Simulation summary

| compound | space group | case | functional | remark | result |
|---|---|---|---|---|---|
| zinc-blende GaSb | F-43m | -2.4% biaxial strain in the (001) plane | r²SCAN | - | energy relative to the unstrained structure 10.34 meV per atom; average of the two in-plane principal stresses (tension taken as positive) -2.413 GPa |
| rhombohedral Hg1 Mg3 S5 Zn1 | R3m, No. 160 | +1.5% (11-20) biaxial strain, out-of-plane dimension fixed | r²SCAN | - | energy relative to the unstrained structure 4.325 meV per atom; average of the two in-plane principal stresses (tension taken as positive) 2.046 GPa |
| rhombohedral Al4 Pt1 Ru3 | R-3m, No. 166 | +0.75% (0001) biaxial strain | r²SCAN | - | energy relative to the unstrained structure 1.969 meV per atom; average of the two in-plane principal stresses (tension taken as positive) 3.235 GPa |
| Co4PtNi4 | I4/mmm | -1.2% uniaxial strain along [100] | EAM (force field) | - | energy relative to the unstrained structure 1.001 meV per atom; longitudinal stress in uniaxial tension (+) or compression (−) -2.436 GPa |
| SnGeSeTe | R3m | -2% biaxial strain in the (10-10) plane | r²SCAN | - | energy relative to the unstrained structure 4.344 meV per atom; average of the two in-plane principal stresses (tension taken as positive) -1.240 GPa |
| tetragonal Co1 F4 Rb2 | I4/mmm, No. 139 | [110] axis strained uniaxially by +1% | PET-OMat-S (machine-learned potential) | - | energy relative to the unstrained structure 0.322 meV per atom; longitudinal stress in uniaxial tension (+) or compression (−) 0.582 GPa |
| monoclinic ruthenium(VIII) oxide | C2/c, No. 15 | -1% (100) biaxial strain | r²SCAN+D3(BJ) | - | energy relative to the unstrained structure 0.638 meV per atom; average of the two in-plane principal stresses (tension taken as positive) -0.373 GPa |
| Cd2Hg2STe3 | P3m1 | -1% biaxial strain in the (0001) plane | r²SCAN | - | energy relative to the unstrained structure 1.518 meV per atom; average of the two in-plane principal stresses (tension taken as positive) -0.745 GPa |
| orthorhombic Ag1 Se3 Sr1 Y1 | Cmcm, No. 63 | +1% (100) biaxial strain | MACE-MPA-0 (machine-learned potential) | - | energy relative to the unstrained structure 1.283 meV per atom; average of the two in-plane principal stresses (tension taken as positive) 0.777 GPa |
| rhombohedral Bi2 Ge1 Te4 | R-3m, No. 166 | [11-20] axis strained uniaxially by -2.4% | GFN1-xTB (tight binding) | - | energy relative to the unstrained structure 1.844 meV per atom; longitudinal stress in uniaxial tension (+) or compression (−) -0.951 GPa |
| monoclinic La1 O8 Ta2 Y1 | C2, No. 5 | -1% (001) biaxial strain | GGA-PBEsol | - | energy relative to the unstrained structure 2.012 meV per atom; average of the two in-plane principal stresses (tension taken as positive) -2.364 GPa |
| wurtzite-stannite copper cadmium germanium sulfide | - | +1% (010) biaxial strain | r²SCAN | - | energy relative to the unstrained structure 1.459 meV per atom; average of the two in-plane principal stresses (tension taken as positive) 1.267 GPa |
| Pd5Cu3 | P4/mmm | +0.75% shear strain between [100] and [001] | MEAM (force field) | - | energy relative to the unstrained structure 0.186 meV per atom; shear stress 0.603 GPa |
| Sc2Te3 | Fddd | +1.5% biaxial strain in the (100) plane | r²SCAN | - | energy relative to the unstrained structure 3.203 meV per atom; average of the two in-plane principal stresses (tension taken as positive) 1.153 GPa |
| 10H-zinc(II) sulfide | - | [11-20], [1-100] shear strain component = +0.75% | Stillinger-Weber (force field) | - | energy relative to the unstrained structure 0.077 meV per atom; shear stress 0.151 GPa |
| tetragonal F1 O4 Se1 Tl3 | I4/mcm, No. 140 | under uniaxial strain of +2.4% in the [001] direction, other dimensions fixed | CHGNet 0.3.0 (machine-learned potential) | - | energy relative to the unstrained structure 1.302 meV per atom; longitudinal stress in uniaxial tension (+) or compression (−) 0.922 GPa |
| InGa3P2Sb2 | Cmm2 | -1.5% uniaxial strain along [100] | N12 | - | energy relative to the unstrained structure 1.756 meV per atom; longitudinal stress in uniaxial tension (+) or compression (−) -1.440 GPa |
| orthorhombic Co6 Ta1 W1 | Pmm2, No. 25 | +2% (001) biaxial strain, out-of-plane dimension fixed | EAM (force field) | - | energy relative to the unstrained structure 14.31 meV per atom; average of the two in-plane principal stresses (tension taken as positive) 8.885 GPa |
| orthorhombic Co3 Ni1 Pd4 | Pmm2, No. 25 | [010] axis strained uniaxially by -0.5% | EAM (force field) | - | energy relative to the unstrained structure 0.185 meV per atom; longitudinal stress in uniaxial tension (+) or compression (−) -0.903 GPa |
| trigonal As2 Co2 Ti1 | P-3m1, No. 164 | [1-100] axis strained uniaxially by +1% | MACE-MPA-0 (machine-learned potential) | - | energy relative to the unstrained structure 0.495 meV per atom; longitudinal stress in uniaxial tension (+) or compression (−) 1.058 GPa |
| hexagonal Au2 Lu1 | P6/mmm, No. 191 | [0001] axis strained uniaxially by +3.6% | r²SCAN | doubtful | energy relative to the unstrained structure 7.944 meV per atom |
| triclinic I2 S2 Zr1 | P-1, No. 2 | +1% (001) biaxial strain | SevenNet-0+D3(BJ) (machine-learned potential) | - | energy relative to the unstrained structure 0.856 meV per atom; average of the two in-plane principal stresses (tension taken as positive) 0.473 GPa |
| Ti4NiRh | P4/mmm | -3% biaxial strain in the (001) plane | PET-OMAD-S (machine-learned potential) | - | energy relative to the unstrained structure 14.39 meV per atom; average of the two in-plane principal stresses (tension taken as positive) -4.794 GPa |
| scheelite-type lutetium vanadate | - | [110] axis strained uniaxially by +1% | PET-MAD-S 1.6 (machine-learned potential) | - | energy relative to the unstrained structure 0.608 meV per atom; longitudinal stress in uniaxial tension (+) or compression (−) 1.693 GPa |
| monoclinic Al8 C2 O1 S7 | Cm, No. 8 | +0.75% (010) biaxial strain | MS-PBEl | - | energy relative to the unstrained structure 0.700 meV per atom; average of the two in-plane principal stresses (tension taken as positive) 0.850 GPa |
| monoclinic O7 Pb1 Ti3 | P2_1/m, No. 11 | [010] axis strained uniaxially by +3% | r²SCAN | - | energy relative to the unstrained structure 7.303 meV per atom; longitudinal stress in uniaxial tension (+) or compression (−) 6.480 GPa |
| Rh5Co | P4/mmm | -1% uniaxial strain along [001] | MACE-MPA-0 (machine-learned potential) | - | energy relative to the unstrained structure 1.111 meV per atom; longitudinal stress in uniaxial tension (+) or compression (−) -2.578 GPa |
| orthorhombic Ga1 Pt2 Sc3 | Immm, No. 71 | -1% (010) biaxial strain | SevenNet-0 (machine-learned potential) | - | energy relative to the unstrained structure 1.202 meV per atom; average of the two in-plane principal stresses (tension taken as positive) -1.043 GPa |
| hexagonal As2 Li1 Pd1 Sr2 | P-6m2, No. 187 | [010] axis strained uniaxially by -0.5% | PET-MAD-S 1.6 (machine-learned potential) | - | energy relative to the unstrained structure 0.157 meV per atom; longitudinal stress in uniaxial tension (+) or compression (−) -0.397 GPa |
| tetragonal Ca1 Ge1 N4 Si1 Zn1 | I-4, No. 82 | +2% (001) biaxial strain, out-of-plane dimension fixed | GGA-PBEsol | - | energy relative to the unstrained structure 9.785 meV per atom; average of the two in-plane principal stresses (tension taken as positive) 6.851 GPa |
| Mo | Im-3m | -1.5% biaxial strain in the (111) plane | spline MEAM (force field) | - | energy relative to the unstrained structure 8.505 meV per atom; average of the two in-plane principal stresses (tension taken as positive) -5.798 GPa |
| CoNiP | P4/nmm | -3% biaxial strain in the (100) plane | WC | - | energy relative to the unstrained structure 23.91 meV per atom; average of the two in-plane principal stresses (tension taken as positive) -12.61 GPa |